Simulation summary

Mo(CO)6 on O-precovered Mo(321) (10.8 O/nm²), 1.67 nm² cell
functional: optB88-vdW//rev-vdW-DF2
remark: the same calculation in rev-vdW-DF2 missed its lab check on clean surfaces; an adsorbed state may be short-lived; it binds differently on the clean surface
change in adsorption energy from the clean surface (positive if weaker): 4.27 eV

fourth transition state in the aqueous cleavage of the Si-Si bond of SiF2-Si on an edge of a ten-atom cage cut from silicon and capped with H, as on a (100) face (a cluster model of silicon) by acid hydrolysis with H3O⁺, 3 further explicit waters, etchant at 1 mol/L, associative path; at this point: H transfer
functional: B3LYP-D4/C-PCM
Si-Si distance (bond to the leaving group): 4.447 Å
magnitude of the imaginary frequency: 280 cm-1

a free-standing (100) film of 6 cation layers cut from monoclinic (P21/c) HfO2, with 1 × (3 O replaced by 2 N) on each face per 27 Å² cell
functional: HSE06 on r2SCAN+rVV10 geometries
remark: not checked against measurements; the k-mesh can miss a band edge
electron affinity (from the bulk band edge, mean of both faces): 0.90 eV

Si dangling bond (back-bonded to two Ge and one Si) near the HfO2/SiO2/Si0.75Ge0.25(001) interface with Si0.75Ge0.25 strained to Si, 0.6 Å into the Si0.75Ge0.25 from interface 4, the lower (001) face of Si0.75Ge0.25 against SiO2, total charge 0, reaction: Si-F → bare Si + F in a nearby bond
functional: r2SCAN
remark: one path at one site in one model; more than one step, with one saddle converged; not checked against measurements
forward barrier: 2.38 eV
reverse barrier: 0.65 eV

cubic Cu (Fm-3m), pair of substitutional Co and F atoms on the Cu sublattice, 108-site supercell, 4.05 Å apart, on lattice sites 3.57 Å apart, sharing no host neighbours
functional: RPBE on rescaled r2SCAN geometries
remark: the same calculation in r2SCAN missed its lab check on indium's pairs in Cu and Ag
binding energy (positive if they attract): -0.023 eV

ScF3(100) surface at a six-coordinate site, reaction Sc* + 3 F* + 3 H(Me2amd)(g) → Sc vacancy + Sc(Me2amd)3(g) + 3 HF(g) (Me2amd = N,N'-dimethylacetamidinate) at a top Sc atom (originally bonded to 6 F), 1.62 nm² cell
functional: RPBE//r2SCAN+rVV10
remark: r2SCAN+rVV10 missed its lab check on which materials etch; includes a rearrangement of the surface; the vacancy's form may be peculiar to r2SCAN+rVV10
overall reaction energy per atom removed: 6.02 eV

alpha-Al2O3 (R-3c), Ge on Al's site next to Zn on Al's site, in its lowest form at each charge
functional: HSE06
remark: the supercell may bias an open shell's anisotropy; not checked against measurements
slope of the formation energy with tensile biaxial strain in the (001) plane (charge +1, Fermi level at the valence band top): -74 meV/%
slope of the formation energy with tensile strain under uniaxial stress along [100] (charge +1, Fermi level at the valence band top, minimum over orientations): -50 meV/%
slope of the formation energy with tensile strain under uniaxial stress along [100] (charge +1, Fermi level at the valence band top, maximum over orientations): -6 meV/%

amorphous SiO2 with 1.4 free OH per nm², etch step (*O)2Si(OH)2 + H2O(g) → (*O)Si(OH)3 + *OH (H2O breaking the Si-O back bond; once the site has reacted with 1 H2O), at the Si that starts bonded to O at 1.61, O at 1.62, O at 1.63 and O at 1.63 Å, whose 1.63 Å bond breaks, 1.45 nm² cell
functional: HSE06-D3(BJ)//r2SCAN+rVV10 with a ωB97M-V cluster correction
remark: r2SCAN+rVV10 missed its lab check on barriers; a higher saddle may lie on the way; one patch of a glass that a learned potential made; one site of one small amorphous model; the surface is metastable, as it has a lower form
activation barrier (from the adsorbed state): 1.48 eV
transition-state energy (relative to the separated reactants): 0.89 eV
reverse barrier: 1.08 eV

CH3CHCHC* dissociation to CH2CHCHC* + H* at the (0001) surface of cobalt
functional: harmonic transition-state theory on rev-vdW-DF2
remark: this method missed its lab check on barriers
log10 of the forward rate constant in s⁻¹ (200 °C): 9.8
log10 of the forward rate constant in s⁻¹ (300 °C): 10.3
log10 of the forward rate constant in s⁻¹ (400 °C): 10.6
log10 of the backward rate constant in s⁻¹ (300 °C, per site at unit coverages): 7.4

monoclinic Ga2O3, molybdenum substitutional on gallium, charge +2, spin 1/2, on the Ga site with 6 O at a mean 2.00 Å, about Cs symmetry, nucleus: O with 3 Ga at 1.91 to 2.11 Å and 1 Mo at 2.09 Å, 2.09 Å from the atom with the most spin, mean of 2 alike
functional: HSE06
isotropic ¹⁷O hyperfine coupling a: -0.03 MHz
axial ¹⁷O hyperfine coupling b (A∥ = a + 2b): -3.45 MHz
quadrupole coupling eQVzz/h of ¹⁷O: -2.20 MHz
field-gradient asymmetry η: 0.28
net spin on the atom (in its Voronoi cell): 0.029 electrons
net p spin on the atom (in its PAW sphere): 0.008 electrons

indium zinc oxide (amorphous, 1 In per 1 Zn), Zn atom (bonded to 4 O; 3.58 Å from the defect) at an O vacancy holding one H (charge +1; as H on metal; the missing O was bonded to 1 In and 2 Zn; nearest metals Zn at 1.7 Å, Zn at 1.9 Å, In at 2.2 Å, Zn at 3.3 Å and Zn at 3.5 Å)
functional: HSE06 on r2SCAN geometries
remark: such values missed their lab check; a learned potential made the glass
quadrupole coupling C_Q of ⁶⁷Zn: 23.6 MHz

reaction Ru(acac)2(CO)2* → Ru(acac)(CO)2* + acac* on Ru/Si-terminated CsCl-type RuSi(110), acac: acetylacetonate
functional: RPBE//rev-vdW-DF2
remark: DFT didn't follow the whole path; the reactant is unbound in this method, so this means little
activation barrier from the adsorbed reactant: 0.87 eV

the gas-phase protolysis Ti(CH3O)Br3 + CH3OH → Ti(CH3O)2Br2 + HBr
functional: ωB97M-V//ωB97X-D3(BJ)
remark: this method missed its lab check on activation energies
activation enthalpy at 298 K (from separated reactants, singlet path): 15.3 kJ/mol

BN (F-43m), vacancy of N next to interstitial H, charge +1, spin 1/2, about C3v symmetry, nucleus: B with 3 N at 1.49 to 1.51 Å, 1.98 Å from the atom with the most spin, mean of 3 alike
functional: r2SCAN on HSE06 geometries
remark: in a test radical the isotropic part was over 25% off the all-electron value
isotropic ¹¹B hyperfine coupling a: 62.3 MHz
axial ¹¹B hyperfine coupling b (A∥ = a + 2b): 12.7 MHz

amorphous oxide with a metal composition of In:Ga:Zn = 2:1:3, O atom (neighbours Zn at 1.91 Å (which has 4 O), Ga at 1.91 Å (4 O), Zn at 1.96 Å (4 O), In at 2.26 Å (6 O); 2.78 Å from the defect) at an O vacancy (charge 0; the missing O was bonded to 2 In and 1 Zn; nearest metals In at 2.0 Å, Zn at 2.3 Å, In at 2.6 Å, Zn at 2.6 Å and In at 3.0 Å)
functional: r2SCAN with a full core hole
remark: such values missed their lab check; a learned potential made the glass; it may ionize in a larger cell
shift of the onset of the O K-edge absorption (relative to the same atom without the defect): -0.32 eV
shift of the centroid of the O K-edge absorption (relative to the same atom without the defect): -0.12 eV

cubic ordered In0.25Al0.75P (P-43m), gold substitutional on indium, an ordered alloy
functional: r2SCAN
Bader charge of the Au atom (defect charge +1): -0.10 e
Bader charge of the Au atom (defect charge -1): -0.18 e
Bader charge of the Au atom (defect charge -2): -0.25 e